| crystal | system | functional | remark | log10 rate constant (cm3 molecule-1 s-1, 100 °C, high-P limit) | log10 rate constant (cm3 molecule-1 s-1, 200 °C, high-P limit) | log10 rate constant (cm3 molecule-1 s-1, 300 °C, high-P limit) | log10 rate constant (cm3 molecule-1 s-1, 400 °C, high-P limit) |
|---|---|---|---|---|---|---|---|
| gas-phase reaction C6H5NH2 + SiCl(OSiH3)3 → HCl + Si(OSiH3)3(NHC6H5) | second reactant: a molecular model of a chloride; surface modeled: silica | transition-state theory with Eckart tunneling on PBE0-D3(BJ)//ωB97X-D3(BJ) | not checked against measurements | -23.8 | -22.5 | -21.6 | -21.0 |
| vapor-phase ligand metathesis of SiH2I2 with Zn(C2H5)2 giving SiHI2CH2CH3 and ZnH(C2H5) | - | transition-state theory with Eckart tunneling on PW6B95-D3(BJ)//ωB97X-D3(BJ) | not checked against measurements | -30.0 | -26.9 | -24.9 | -23.4 |
| vapor-phase oxidative addition (OA) step Ru(CH2CHCHCH2)(CO)2 + SiH2Cl2 → Ru(CH2CHCHCH2)(SiH2Cl)Cl(CO)2 | - | transition-state theory with Eckart tunneling on PBE0-D3(BJ)//ωB97X-D3(BJ) | the same calculation in ωB97M-V missed its lab check on rates; overstated, as the saddle lies below the reactants; may be far slower at low pressure | -14.4 | -14.8 | -15.0 | -15.1 |
| the gas-phase reaction Al(CH3)3 + cyclo[NHSiH2NHSiH2] → Al(cyclo[NSiH2NHSiH2])(CH3)2 + CH4 | second reactant: a molecular model of a silazane ring of two Si; surface modeled: silicon nitride | transition-state theory with Eckart tunneling on PBE0-D3(BJ)//ωB97X-D3(BJ) | not checked against measurements; a structure keeps a stray imaginary mode | -14.1 | -14.3 | -14.3 | -14.3 |
| gas-phase reaction Ru(C2H5)Cp(CO)2 + cyclo[OSiH2OSiH2OSiH2] → Ru(OSiH2OSiH2OSiH2CH2CH3)Cp(CO)2 | second reactant: a molecular model of a siloxane ring of three Si; surface modeled: silica | transition-state theory with Eckart tunneling on PBE0-D3(BJ)//ωB97X-D3(BJ) | not checked against measurements; part of the path wasn't followed, so the barrier may be higher | -49.8 | -42.6 | -37.9 | -34.5 |
| the gas-phase reaction Si(CH3)3(NHSi(CH3)3) + SiF(OSiH3)3 → SiF(CH3)3 + Si(CH3)3(NHSi(OSiH3)3) | second reactant: a molecular model of a fluoride; surface modeled: silica | transition-state theory with Eckart tunneling on PW6B95-D3(BJ)//ωB97X-D3(BJ) | not checked against measurements; part of the path wasn't followed, so the barrier may be higher | -30.6 | -28.1 | -26.4 | -25.2 |
| protonolysis reaction AlF3(g) + HCl(g) → AlClF2(g) + HF(g) | - | transition-state theory with Eckart tunneling on CCSD(T)//ωB97X-D3(BJ) | the same calculation in ωB97M-V missed its lab check on rates; in ωB97M-V at 300 °C it's limited by the products' separation, so only an upper bound; overstated, as the saddle lies below the reactants | -12.6 | -11.9 | -11.7 | -11.7 |
| the gas-phase protolysis Si(CH3)4 + HCl → SiCl(CH3)3 + CH4 | - | transition-state theory with Eckart tunneling on PW6B95-D3(BJ)//ωB97X-D3(BJ) | the same calculation in ωB97M-V missed its lab check on rates | -33.3 | -28.9 | -26.1 | -24.0 |
| gas-phase reaction HfCl4 + cyclo[CH2SiH2CH2SiH2] → Hf(CH2SiH2CH2SiH2Cl)Cl3 | second reactant: a molecular model of a carbosilane ring of two Si; surface modeled: a low-k organosilicate | transition-state theory with Eckart tunneling on PBE0-D3(BJ)//ωB97X-D3(BJ) | not checked against measurements; another of the model's groups binds in the highest saddle, which may lie too low | -27.7 | -25.0 | -23.2 | -21.9 |
| vapor-phase ligand metathesis of Rh(CH2CHCH2)3 with AlH(CH3)2 giving RhH(CH2CHCH2)2 and Al(CH2CHCH2)(CH3)2 | - | transition-state theory with Eckart tunneling on r2SCAN-D4//ωB97X-D3(BJ) | not checked against measurements | -16.9 | -16.6 | -16.4 | -16.3 |
| gas-phase reaction HCl + Si(OCH3)(OSiH3)3 → CH3OH + SiCl(OSiH3)3 | second reactant: a molecular model of a methoxy group; surface modeled: silica | transition-state theory with Eckart tunneling on ωB97M-V//ωB97X-D3(BJ) | not checked against measurements | -25.2 | -23.0 | -21.5 | -20.4 |
| vapor-phase oxidative addition (OA) step IrCl(CO)2 + H2 → IrH2Cl(CO)2 | - | transition-state theory with Eckart tunneling on ωB97M-V//ωB97X-D3(BJ) | this method missed its lab check on rates; overstated, as the saddle lies below the reactants; may be far slower at low pressure | -8.8 | -9.0 | -9.2 | -9.5 |
| silyl-transfer reaction NbF5 + Si2Cl6 → Nb(SiCl3)F4 + SiCl3F in the gas phase | - | transition-state theory with Eckart tunneling on PBE0-D3(BJ)//ωB97X-D3(BJ) | not checked against measurements | -33.6 | -29.7 | -27.2 | -25.3 |
| the gas-phase reaction Ru(C2H5)Cp(CO)2 + cyclo[NHSiH2NHSiH2] → Ru(NHSiH2NHSiH2CH2CH3)Cp(CO)2 | second reactant: a molecular model of a silazane ring of two Si; surface modeled: silicon nitride | transition-state theory with Eckart tunneling on ωB97M-V//ωB97X-D3(BJ) | not checked against measurements; a structure keeps a stray imaginary mode | -46.1 | -39.7 | -35.6 | -32.6 |
| vapor-phase oxidative addition (OA) step PtCl2(CO) + NH3 → PtH(NH2)Cl2(CO) | - | transition-state theory with Eckart tunneling on CCSD(T)//ωB97X-D3(BJ) | the same calculation in ωB97M-V missed its lab check on rates; may be far slower at low pressure; the pair may be trapped as a complex; its basis overbinds saddles with such heavy atoms, so the barrier is probably too low | -19.1 | -18.0 | -17.1 | -16.5 |
| the gas-phase oxygen transfer RhCl(CO) + N2O → RhOCl(CO) + N2 | - | transition-state theory with Eckart tunneling on r2SCAN-D4//ωB97X-D3(BJ) | the same calculation in ωB97M-V missed its lab check on rates | -20.2 | -18.5 | -17.5 | -16.7 |
| gas-phase protolysis Pt(CH3)3Cp + HCl → Pt(CH3)2CpCl + CH4 | - | transition-state theory with Eckart tunneling on r2SCAN-D4//ωB97X-D3(BJ) | the same calculation in ωB97M-V missed its lab check on rates | -30.1 | -26.7 | -24.5 | -22.9 |
| protonolysis reaction RuOF4(g) + HCl(g) → RuOClF3(g) + HF(g) | - | transition-state theory with Eckart tunneling on ωB97M-V//ωB97X-D3(BJ) | this method missed its lab check on rates; part of the path wasn't followed, so the barrier may be higher | -19.3 | -18.0 | -17.1 | -16.4 |
| MoOCl3 + CH3Cl abstraction channel of the gas-phase MoOCl4 + CH3 reaction | - | transition-state theory with Eckart tunneling on r2SCAN-D4//ωB97X-D3(BJ) | not checked against measurements; overstated, as the saddle lies below the reactants | -9.7 | -10.0 | -10.2 | -10.4 |
| gas-phase protolysis Ir(MeCp)(chd) + CH3OH → Ir(CH3O)(chd) + MeCpH | MeCpH: 1-methylcyclopentadiene, chd: 1,3-cyclohexadiene | transition-state theory with Eckart tunneling on PW6B95-D3(BJ)//ωB97X-D3(BJ) | the same calculation in ωB97M-V missed its lab check on rates | -35.5 | -31.1 | -28.2 | -26.1 |
| vapor-phase ligand metathesis of TiBr4 with Al(C2H5)3 giving Ti(C2H5)Br3 and Al(C2H5)2Br | - | transition-state theory with Eckart tunneling on PW6B95-D3(BJ)//ωB97X-D3(BJ) | not checked against measurements; overstated, as the saddle lies below the reactants | -12.5 | -13.2 | -13.6 | -13.9 |
| protonolysis reaction MoCl5(g) + H2O2(g) → Mo(OOH)Cl4(g) + HCl(g) | - | transition-state theory with Eckart tunneling on ωB97M-V//ωB97X-D3(BJ) | this method missed its lab check on rates | -17.7 | -17.0 | -16.6 | -16.2 |
| gas-phase silylation Al(CH3CH(CH3)O)(CH3)2 + SiH4 → Al(CH3CH(CH3)O)(SiH3)(CH3) + CH4 | - | transition-state theory with Eckart tunneling on PBE0-D3(BJ)//ωB97X-D3(BJ) | not checked against measurements | -30.8 | -27.3 | -24.9 | -23.1 |
| vapor-phase ligand metathesis of MoO2Br2 with SiH2I2 giving MoO2BrI and SiH2BrI | - | transition-state theory with Eckart tunneling on PBE0-D3(BJ)//ωB97X-D3(BJ) | not checked against measurements | -27.7 | -25.1 | -23.4 | -22.2 |